Rb2Os2O9 [P-1], point defect V_O^× by r²SCAN -> change of the net moment by a vacancy 1.99 μB
PbAs2O6 [P63/mcm] by HSE06 with spin-orbit coupling where it matters, over all directions -> mean electron effective mass 0.38 m_e
ordered Na0.5Li0.5AlTe2 [I-4], (101) slab, against: water by band alignment in G0W0 (on r2SCAN's bands) (remark: from the mean of two faces 0.6 eV apart) -> ionisation energy by G0W0 6.75 eV, electron affinity by G0W0 2.89 eV, margin for making hydrogen at pH 7 by G0W0 1.14 eV, margin for making oxygen at pH 7 by G0W0 1.50 eV, limiting margin for splitting neutral water by G0W0 at the most stable face 1.14 eV
La2Se3 [Pnma] by HSE06+D3 -> volume 26.7 Å³/atom